Simulation summary

RuTiScLaO6 [R3, #146]
functional: r²SCAN
remark: doubtful: the cell and its end members may not have kept one structure
mixing enthalpy with respect to R3 LaScTi2O6 and R3 LaScRu2O6: -123.5 meV/atom